{"compound": "TiSi2 (titanium disilicide)", "space_group": "No. 70", "system": "Mg hopping between interstitial positions, lattice parameters a < b < c", "method": "RPBE on r2SCAN geometries", "remark": "not checked against measurements; a lower, disordered structure isn't counted", "diffusion barrier along [101] [eV]": 0.50, "barrier to long-range 3D migration [eV]": 0.92, "formation energy of the highest transition state for Mg migration, referenced to bulk Mg [eV]": 4.19, "true interstitial energy above the ground-state configuration on a host lattice site [eV]": 0.44, "migration barrier for purely interstitial diffusion, without occupying a host lattice site [eV]": 0.86}